DFT results

compound & symmetry & method & result \\
\hline
ordered K0.5Na0.5Br & #166 & r2SCAN+rVV10 shifted to the HSE06 gap & refractive index at long wavelengths 1.65; electronic permittivity 2.73; refractive index at 589 nm 1.68; birefringence at long wavelengths 0.003; birefringence at 589 nm 0.003; Abbe number 37 \\
C24H26Cl2N4O12 & #13 & r2SCAN with spin–orbit coupling & r2SCAN gap with the coupling 2.77 eV \\
CsRb2AsCl6 & #14 & r2SCAN+rVV10 & energy above hull 65 meV/atom; cohesive energy 3.07 eV/atom; density 3.01 g/cm³ \\
Ti2NiPdCu2Ga2 & #115 & DFT-r2SCAN & colour CIELAB (L*) 71; colour CIELAB (a*) 1; colour CIELAB (b*) 0.00; colour CIELAB (C*) 1 \\
Ca-Ir-Pt compound CaIrPt & #74 & DFT-r2SCAN & colour CIELAB (L*) 84; colour CIELAB (a*) 4; colour CIELAB (b*) 0.00; colour CIELAB (C*) 4 \\
Ag2MnSiSe4 & I-42m & r2SCAN+rVV10 & electrons per atom (filled shells, Ag 4d) 9.8; band centre from the valence band top (filled shells, Ag 4d) -3.36 eV; electrons per atom (filled shells, Mn 3d) 5.3; band centre from the valence band top (filled shells, Mn 3d) -3.07 eV; electrons per atom (filled shells, Si 3p) 2.2; electrons per atom (filled shells, Se 4p) 4.8 \\
C7H7CoNO6 & C2/c & DFT-HSE06 & theoretical least direct gap 3.77 eV \\
Mn-Co-Zn compound MnCoZn & #107 & DFT-r2SCAN & absorption of a small sphere in water (400 to 700 nm) 13 μm²/μm³; absorption of a small sphere in water (700 to 1350 nm) 8.6 μm²/μm³ \\